Co monomer on Cu(111) with a quarter of the first-layer atoms replaced by Ni by GGA-PBEsol (remark: the same calculation in r2SCAN+rVV10 missed its lab check on metal adatoms; the added element's arrangement is assumed) -> adsorption energy referenced to the isolated gas-phase atom (negative if bound) -3.641 eV
a single Mo adatom on Al(111) with Si in a quarter of its top layer by r2SCAN+rVV10 (remark: this method missed its lab check on metal adatoms; the adatom is metastable, as it's lower once it enters or rearranges the surface; the added element's arrangement is assumed) -> adsorption energy referenced to the isolated gas-phase atom (negative if bound) -3.663 eV